| Crystal | Symmetry | System | Functional | Remark | Result |
|---|---|---|---|---|---|
| Lu8Bi7O28(AsO4) | C2 | - | r2SCANh | - | calculated band gap Eg 2.1 eV |
| Ba(SeCN)2 | C2/c | - | HSE | - | net magnetic moment μ 0.0 μ_B/atom |
| Ge2OsSi21O48 | C2 | - | r²SCAN | - | theoretical density 3.04 g/cc; cohesive energy 6.25 eV atom⁻¹ |
| ZrNiSi2 | Pbam | - | r²SCAN | - | volume per atom 14 Å^3/atom |
| Tb16GaP15 | Im-3m | - | r²SCAN | - | ΔHf -1.8 eV atom⁻¹ |
| Ba2TaN3 | C2/c | - | G0W0 with spin-orbit coupling | - | calculated band gap Eg 3.1 eV |
| Sc2Ir5GaB2 | P4/mbm | (110) surface, another cut | r²SCAN | - | surface formation energy 2.4 J/m² |
| Cu7Au | P4/mmm | (113) surface plane | r2SCAN+rVV10 | - | surface formation energy 1.9 J/m² |
| Cd11Pd(CN2)12 | C2/m | - | B3LYP | the magnetic order is undecided | net magnetic moment μ 0.0 μ_B/atom |
| MgAl2SnN4 | Pmn2_1 | - | NEVPT2 | - | Co²⁺ ⁴T_1(F) absorption band energy 0.871 eV; d–d excitation energy to the ⁴T_1(P) state of Co(II) 2.38 eV |
| Pt31ZrS32 | Imm2 | - | r²SCAN | - | elastic shear modulus 31 GPa; tensile modulus 86 GPa |
| Sc6SbS5 | C2/m | (131) surface plane | r²SCAN | - | vacuum work function 3.1 eV |
| Sm2MgSe4 | Fd-3m | (310) surface plane | r²SCAN | - | H2 adsorption energy ΔE_ads in the molecular state from r2SCAN -0.19 eV |
| telluronevskite (Bi3TeSe2) | P-3m1 | (0001) surface plane | r2SCAN+rVV10 | - | vacuum work function 4.5 eV |
| Bi12In3TiO28 | P1 | (11-1) surface plane | r²SCAN | - | surface formation energy 0.6 J/m² |
| Na3SrMnN3 | P-31m | - | r²SCAN | the magnetic order is undecided | largest atom-resolved magnetic moment 0.83 μ_B; Js 0.08 T; abs((N_↑ − N_↓)/(N_↑ + N_↓)) at EF 97 %; energetic preference for ferromagnetism over the lowest-lying alternative ordering -7 meV per magnetic atom |